4H-SiC in P63mc, B on Si's site next to Mg on Si's site, 4H polytype, charge 0, C1 symmetry; HSE06 at r2SCAN's lattice (remark: the ground state's spin is unsure); shortest B–C bond length at the defect 1.672 Å
(2×2) phase of fcc-site O on Ir(111) at 1/4 ML coverage, B atom (bonded to 3 C, and to O of the surface) of intact adsorbed BMe3, adsorbed at an areal density of 0.98/nm²; r2SCAN+rVV10; bond length d(B-C) 1.61 Å; B–O(surf) bond length 1.67 Å; vertical position with respect to the top non-H surface atom prior to adsorption 1.7 Å